Calculated properties

We ran r2SCAN+rVV10 on a short-circuited IrO₂(100)/Hf₀.₅Zr₀.₅O₂(001)/IrO₂(100) capacitor with a polar Pca2_1 film and O-terminated electrodes (8 cation planes thick, ordered alloy, rutile IrO2 strained to fit the film, abrupt single-domain model, polarization counted from cubic fluorite, with 1/2 O added for each outermost cation at its top interface, polarized toward the top interface, reached by spontaneous reversal from the opposite polarity, planes counted from the interface that the polarization points away from) (remark: not checked against measurements) and found that its out-of-plane polar offset Δz(cation–anion) at cation plane 2 is 0.16 Å, its out-of-plane polar offset Δz(cation–anion) at cation plane 3 is 0.23 Å, its out-of-plane polar offset Δz(cation–anion) at cation plane 4 is 0.23 Å, its out-of-plane polar offset Δz(cation–anion) at cation plane 5 is 0.24 Å, its out-of-plane polar offset Δz(cation–anion) at cation plane 6 is 0.24 Å and its out-of-plane polar offset Δz(cation–anion) at cation plane 7 is 0.23 Å. When an N atom (bonded to 2 C and Si, and to Si of the surface) of intact adsorbed SiMe3(NMe2) on clean 4H-SiC(112̄0) surface (coverage 0.93 per nm²) is calculated with PBEsol ΔSCF on r2SCAN+rVV10 geometries (remark: its lab check passed, but had no case like this; at best metastable, as a reacted form is lower), the N 1s core ionization energy (relative to the vacuum level of the surface with no adsorbate, calibrated using one experimental peak) is 405.54 eV. When the dissociation of adsorbed Mo(CH₂CHCH₂)₄ into adsorbed Mo(CH₂CHCH₂)₃(CH₂CHCH) and H on NH-precovered Mo(110) (9.1 NH per nm²) (1.75 nm² cell) is calculated with harmonic transition-state theory on rev-vdW-DF2 (remark: this method missed its lab check on clean surfaces' barriers; the layer has a lower arrangement that the search missed; the layer rearranges into a higher form than its reference, and a lower one may exist; a lower path may have been missed; any barrier to entering the layer is left out; may be too fast, as any rise to the separated fragments isn't counted), the common logarithm of the reaction probability per surface collision from the gas phase at 300 °C, layer blocking not included is 0.0. We ran transition-state theory on r2SCAN+rVV10 on an isolated Cl adatom on the clean p(2×2) buckled-dimer Si(100) surface (remark: this method missed its lab check on barriers) and found that its adatom hop rate per path along the easy diffusion direction at 25 °C is 1.2e-09 s⁻¹, its adatom hop rate per path along the easy diffusion direction at 100 °C is 2.4e-05 s⁻¹, its adatom hop rate per path along the easy diffusion direction at 250 °C is 2.0 s⁻¹ and its adatom hop rate per path along the easy diffusion direction at 400 °C is 1100 s⁻¹.